DFT results

Calculations on Cu6Ba2As3 in P-62m with r2SCAN yield a dip position in the reflection spectrum of 540 nm and a reflectance at the local minimum of the reflection spectrum of 37 %.